r2SCAN+rVV10//rev-vdW-DF2 run on HCO(ad) on an Ir(211) slab preloaded with 1.6 acac ligands per nm², 1.82 nm² cell, acac: acetylacetonate (remark: the same calculation in rev-vdW-DF2 missed its lab check on clean surfaces; the layer has a lower arrangement that the search missed; the search may have missed a lower arrangement of the layer; the clean surface's cell may differ in width) finished: adsorption energy relative to that on the clean surface (positive = destabilized) = 0.05 eV
optB88-vdW//rev-vdW-DF2 run on CH3OH adsorbed on Ru(0001) precovered with 2.5 acac per nm², 1.59 nm² cell, acac: acetylacetonate (remark: the same calculation in rev-vdW-DF2 missed its lab check on clean surfaces; the clean surface's cell may differ in width) finished: adsorption energy relative to that on the clean surface (positive = destabilized) = -0.11 eV
r2SCAN+rVV10//rev-vdW-DF2 run on HCOOH adsorbed on Mo(321) precovered with 3.0 (CH3)3CN per nm², 1.67 nm² cell (remark: the same calculation in rev-vdW-DF2 missed its lab check on clean surfaces; the layer rearranges into a lower form than its reference; the search may have missed a lower arrangement of the layer; the clean surface's cell may differ in width) finished: adsorption energy relative to that on the clean surface (positive = destabilized) = 0.36 eV
optB88-vdW//rev-vdW-DF2 run on SiHCl3 adsorbed on Si-terminated TaSi2(10-12) precovered with 7.9 Cl per nm², 1.53 nm² cell (remark: the same calculation in rev-vdW-DF2 missed its lab check on clean surfaces; the surface itself rearranges; the layer rearranges into a lower form than its reference; an adsorbed state may be short-lived; may include a further rebuilding of the surface; the clean surface was searched harder than the layer) finished: adsorption energy relative to that on the clean surface (positive = destabilized) = 0.10 eV
RPBE//rev-vdW-DF2 run on N2H4 on Rh(211) in the presence of preadsorbed Cp (1.7 × 10¹⁴ cm⁻²), 1.78 nm² of surface per periodic cell (remark: the same calculation in rev-vdW-DF2 missed its lab check on clean surfaces; the search may have missed a lower arrangement of the layer; the clean surface's cell may differ in width) finished: adsorption energy relative to that on the clean surface (positive = destabilized) = 0.34 eV
RPBE//rev-vdW-DF2 run on SiH2CH3 adsorbed on Si-terminated CoSi2(111) precovered with 1.3 iPr-amd per nm², 1.49 nm² cell, iPr-amd: N,N'-diisopropylacetamidinate (remark: the same calculation in rev-vdW-DF2 missed its lab check on clean surfaces; the clean surface's cell may differ in width) finished: adsorption energy relative to that on the clean surface (positive = destabilized) = 0.93 eV
rev-vdW-DF2 run on ScCp3 adsorbed on Al/Sc-terminated Al3Sc(111) precovered with 6.9 CH3 per nm², 2.03 nm² of surface per periodic cell (remark: this method missed its lab check on clean surfaces; it binds differently on the clean surface) finished: adsorption energy relative to that on the clean surface (positive = destabilized) = 0.87 eV
RPBE//rev-vdW-DF2 run on SiH3SiH2SiH2 adsorbed on Co/Si-terminated CoSi(100) precovered with 3.4 CO per nm², 1.17 nm² cell (remark: the same calculation in rev-vdW-DF2 missed its lab check on clean surfaces; an adsorbate has partly split; an adsorbed state may be short-lived) finished: adsorption energy relative to that on the clean surface (positive = destabilized) = 0.79 eV
rev-vdW-DF2 run on Si2H6 adsorbed on Si-terminated MnP-type RhSi(011) (axes b < a < c) precovered with 12.6 Si per nm², 1.58 nm² cell (remark: this method missed its lab check on clean surfaces; an adsorbed state may be short-lived; the search may have missed a lower arrangement of the layer; the clean surface was searched harder than the layer; it binds differently on the clean surface) finished: adsorption energy relative to that on the clean surface (positive = destabilized) = 0.42 eV
RPBE//rev-vdW-DF2 run on SiH2I2* on C6H6-precovered Si-terminated t-MoSi2(112) (1.8 C6H6 per nm²), 1.65 nm² of surface per periodic cell (remark: the same calculation in rev-vdW-DF2 missed its lab check on clean surfaces; the clean surface's cell may differ in width) finished: adsorption energy relative to that on the clean surface (positive = destabilized) = 0.25 eV
rev-vdW-DF2 run on SiH2I adsorbed on Si-terminated Mo3Si(110) precovered with 14.8 F per nm², 1.35 nm² cell (remark: this method missed its lab check on clean surfaces; the surface itself rearranges; the layer rearranges into a lower form than its reference; an adsorbed state may be short-lived; the layer has a lower arrangement that the search missed; may include a further rebuilding of the surface; the clean surface was searched harder than the layer) finished: adsorption energy relative to that on the clean surface (positive = destabilized) = 1.41 eV
optB88-vdW//rev-vdW-DF2 run on CH4 adsorbed on Al-terminated Al3Ta(110) precovered with 17.9 Ta per nm², 1.4 nm² of surface per periodic cell (remark: the same calculation in rev-vdW-DF2 missed its lab check on clean surfaces; it binds differently on the clean surface) finished: adsorption energy relative to that on the clean surface (positive = destabilized) = -0.14 eV
rev-vdW-DF2 run on Ni(EtCp)2 adsorbed on Al/Ni-terminated NiAl(110) precovered with 1.8 CH3CH(CH2)CH3 per nm², 1.64 nm² cell (remark: this method missed its lab check on clean surfaces; it binds differently on the clean surface) finished: adsorption energy relative to that on the clean surface (positive = destabilized) = -0.16 eV
optB88-vdW//rev-vdW-DF2 run on Ni(CH2CHCH2)2 adsorbed on Si-terminated NiSi2(111) precovered with 15.6 Ni per nm², 1.15 nm² of surface per periodic cell (remark: the same calculation in rev-vdW-DF2 missed its lab check on clean surfaces; an adsorbed state may be short-lived; it binds differently on the clean surface) finished: adsorption energy relative to that on the clean surface (positive = destabilized) = 0.67 eV
optB88-vdW//rev-vdW-DF2 run on Ni(tmeda)Cl2 adsorbed on Ni/Si-terminated NiSi(111) precovered with 2.6 N(CH3)2 per nm², 1.54 nm² cell, tmeda: tetramethylethylenediamine (remark: the same calculation in rev-vdW-DF2 missed its lab check on clean surfaces; an adsorbed state may be short-lived; it may split as it lands; it binds differently on the clean surface) finished: adsorption energy relative to that on the clean surface (positive = destabilized) = 1.24 eV
RPBE//rev-vdW-DF2 run on SiH3CH3 adsorbed on Ni-terminated δ-Ni2Si(100) (axes b < a < c) precovered with 2.9 CH2CHCH2 per nm², 1.05 nm² cell (remark: the same calculation in rev-vdW-DF2 missed its lab check on clean surfaces; the layer rearranges into a higher form than its reference, and a lower one may exist; it may split as it lands) finished: adsorption energy relative to that on the clean surface (positive = destabilized) = 0.78 eV
RPBE//rev-vdW-DF2 run on Rh(cyclo[CCHCHCHCH]) adsorbed on Al/Rh-terminated RhAl(110) precovered with 3.0 Cl per nm², 1.01 nm² of surface per periodic cell (remark: the same calculation in rev-vdW-DF2 missed its lab check on clean surfaces; it binds differently on the clean surface) finished: adsorption energy relative to that on the clean surface (positive = destabilized) = 0.05 eV
r2SCAN+rVV10//rev-vdW-DF2 run on Al(CH3CH(CH2)CH3)3 adsorbed on Al-terminated RuAl(100) precovered with 6.2 CO per nm², 1.61 nm² cell (remark: the same calculation in rev-vdW-DF2 missed its lab check on clean surfaces; the layer rearranges into a higher form than its reference, and a lower one may exist; an adsorbed state may be short-lived; it binds differently on the clean surface) finished: adsorption energy relative to that on the clean surface (positive = destabilized) = 0.01 eV